DFT results

PBEsol ΔSCF on r2SCAN+rVV10 geometries run on dried amorphous SiO₂ surface with strained, exposed Si and a free OH density of 1.4 nm⁻², N atom (bonded to 2 N) of intact adsorbed benzotriazole, surface coverage 0.69 nm⁻² (remark: not checked against measurements; one small patch, and a learned potential made the glass; the surface is metastable, as it has a lower form; less sure, as electrons probably drifted into a level that the hole pulls down) finished: core-level N 1s binding-energy shift (relative to N bonded to 2 N in gaseous benzotriazole) = 1.58 eV
r2SCAN ΔSCF on r2SCAN+rVV10 geometries run on hydroxylated monoclinic HfO₂(1̄11) surface (2.3 terminal OH/nm², 2.3 bridging OH/nm²), N atom (bonded to N and O) of intact adsorbed N2O, surface coverage 0.76 nm⁻² (remark: not checked against measurements; less sure, as electrons probably drifted into a level that the hole pulls down) finished: core-level N 1s binding-energy shift (relative to N bonded to N and O in gaseous N2O) = -1.58 eV, final-state (screening) part of the N 1s shift (relative to N bonded to N and O in gaseous N2O) = -2.05 eV
r2SCAN ΔSCF on r2SCAN+rVV10 geometries run on amorphous Al₂O₃ surface with OH at an areal density of 7.2 nm⁻², N atom (bonded to 2 H and C, and to Al of the surface) of intact adsorbed MeNH2, surface coverage 0.90 nm⁻² (remark: not checked against measurements; one small patch, and a learned potential made the glass; the surface is metastable, as it has a lower form) finished: core-level N 1s binding-energy shift (relative to N bonded to 2 H and C in gaseous MeNH2) = 1.11 eV, initial-state part of the N 1s shift (relative to N bonded to 2 H and C in gaseous MeNH2) = 2.31 eV, final-state (screening) part of the N 1s shift (relative to N bonded to 2 H and C in gaseous MeNH2) = -1.20 eV
HSE06 ΔSCF on r2SCAN geometries run on wurtzite AlN, mercury at the aluminum position (Hg(Al)), charge -1, atom: N with 3 Al at 1.83 to 1.84 Å and 1 Hg at 2.22 Å, 2.2 Å from the defect (remark: such values missed their lab check) finished: ΔE_B(N 1s) relative to the perfect crystal = -1.15 eV